r2SCAN+D3(BJ) predicts that SbP5 [Cm] (biaxial ε_∥ = -1.5%, (001) plane) has a longest Sb bond length in the first coordination shell of 2.898 angstrom and a strain component in the direction normal to (001) of 0.563 %.
DFT-PBEsol gives In4NSb3 [I222] (at 8 gigapascals) a longest Sb bond length in the first coordination shell of 3.137 angstrom and a ΔV/V_0 of -10.32 %.